Within r2SCAN, the (105) facet of Sc₄Ir₃Zn (I4/mmm) is found to have a work function of 3.41 eV. Within r2SCAN+U, cubic spinel zinc indate is found to have a calculated density of 6.71 g cm⁻³ and a formation energy ΔE_cp relative to the most competing phases of 33 meV/atom. Na₂NiSnO₄ (P2/m) was studied in r2SCAN+U, where its volume per atom equals 11.2 Å3/atom. Within HSE06+D3, ZnInGaTe₄ (I-4) is found to have a magnetic moment per atom of 0.00 μB/atom. HoICl₂ (C2/m) was studied in r2SCAN+D4 (remark: 4f moments left out), where its magnetic moment per atom equals 0.00 μB/atom. The (0001) facet of HoY₃ (P6₃/mmc) was studied in r2SCAN, where its work function equals 3.58 eV. Within r2SCAN, Ni₅SiB (P4/mmm) is found to have a modulus of elasticity in shear of 98 GPa and a Young's modulus of 258 GPa. The (10-12) facet of Ca₂VO₃ (P-3m1) (on: cation, u: V 3) was studied in r2SCAN+U with 3 eV on V (remark: with the H2O split), where its energy of adsorption of H₂O at a metal or metalloid ion site equals -1.06 eV and its cation-site adsorption energy of CO relative to that of H₂O equals 0.29 eV. CaGd₂Te₄ (C2/m) was studied in r2SCAN+rVV10, where its modulus of elasticity in shear equals 21 GPa and its Young's modulus equals 51 GPa. Interstitial C in Ta3Ge (P42/n) was studied in r2SCAN, where its binding energy of a single interstitial C atom equals 0.04 eV, its ΔV on adding one C atom equals 5.2 Å3 and its net cell magnetic moment change ΔM for one added C atom equals 0.00 μ_B. Within r2SCAN, Y2GaSbO7 (Imma) is found to have an enthalpy of formation of -2.82 eV per atom. Within r2SCAN+rVV10, Cu₂MgSiTeSe₃ (Pmn2₁) is found to have a volume per atom of 23.0 Å3/atom. Ga5GeSb3Te (P1) was studied in r2SCAN+rVV10, where its magnetic moment per atom equals 0.00 μB/atom. InAsTe (Pnma) was studied in r2SCAN, where its magnetic moment per atom equals 0.00 μB/atom. Within r2SCAN, the (001) surface of CoSi4 (I4/mmm) (no spin) is found to have a work function of 4.96 eV. Sc₆B (P-31m) was studied in r2SCAN, where its volume per atom equals 23.0 Å3/atom. Within PBEsol, the (130) facet of Hf₄BN₂ (Cmcm) is found to have a surface energy per unit area of 2.12 J/m². Pr₃Mo₂N₆ (I4/mmm) was studied in r2SCAN (remark: 4f moments left out), where its magnetic moment per atom equals 0.00 μB/atom. Within a search for surface states (r2SCAN), CuGa₂AsTe₂ (I-4m2) (remark: a narrow gap among heavy atoms, without spin-orbit coupling) is found to have a calculated band gap narrowing due to unoccupied surface states of 0.00 eV, a calculated extent of occupied surface states into the band gap of 0.00 eV and a calculated total in-gap energy width of surface states of 0.00 eV. Within r2SCAN, dichromium boride (I4/mcm) is found to have a modulus of elasticity in shear of 205 GPa and a Young's modulus of 506 GPa. Within r2SCAN, KSrNb₂O₆ (P4/mmm) is found to have an enthalpy of formation of -2.98 eV per atom. The (001) surface of Ba3Hf2O7 (I4/mmm) was studied in band alignment in G0W0 (on r2SCAN's bands), where its quasiparticle ionisation energy (IE) from G_0W_0 equals 5.16 eV, its electron affinity χ at the G_0W_0 level equals -0.51 eV, its hole barrier height Φ_h from CdTe (G0W0, most stable facet) equals -1.13 eV, its limiting band-offset barrier for carriers from CdTe (G₀W₀) equals -1.13 eV and its E_CBM − E_CBM(CdTe) for the most stable facet in G₀W₀ equals 5.00 eV. The (0001) facet of Sr₂AlGe₃ (P3m1) was studied in r2SCAN, where its surface energy per unit area equals 0.80 J/m². The (110) facet of Mo₃Al₂N (P4₁32) was studied in r2SCAN, where its surface energy per unit area equals 2.02 J/m². lanthanum arsenate (I4₁/a) was studied in HSE06 (on a learned potential's structures, which DFT didn't relax again where its forces were small, with any size correction from that potential's own relaxations, and in HSE06's lattice), where its HSE06 migration barrier of interstitial Cu along the lowest-energy path equals 1.169 eV. Within r2SCAN, Sr24Nb15O60(SeO4) (R3m) is found to have a calculated E_g of 1.48 eV. Fe₄Al₃Si (P4/mmm) was studied in r2SCAN, where its magnetic moment per atom equals 0.00 μB/atom. TiVC₂ (R-3m) was studied in LDA, where its calculated density equals 5.63 g cm⁻³, its formation energy ΔE_cp relative to the most competing phases equals 16 meV/atom and its N(E_F) equals 0.37 per eV per atom. Y₅Pd₂Te₂ (Cmcm) was studied in r2SCAN, where its volume per atom equals 26.2 Å3/atom. Within r2SCAN+rVV10, CrZrTe4 (P2/m) is found to have an energy of exfoliation of 21.1 meV Å⁻² and an exfoliation energy without dispersion correction of 5.28 meV Å⁻². HgCd₂Te₂Se (I-4m2) was studied in r2SCAN+rVV10, where its modulus of elasticity in shear equals 14 GPa and its Young's modulus equals 37 GPa. Within r2SCAN+U, K₃MnO₃ (P2₁/c) is found to have a magnetic moment per atom of 0.00 μB/atom.